At the LAK on r²SCAN geometries level, an O atom (bonded to 3 Ga; 2.54 Å from the defect) at an O vacancy (charge +2; the missing O was bonded to 2 Ga and 1 Zn; nearest metals Ga at 1.9 Å, Ga at 2.0 Å, Zn at 2.7 Å, Zn at 2.8 Å and Zn at 3.2 Å) in amorphous InGaZnO4 (cooled at 3 K/ps) (remark: such values missed their lab check; a learned potential made the glass) shows a nuclear quadrupole coupling constant C_Q of ¹⁷O of 4.75 MHz.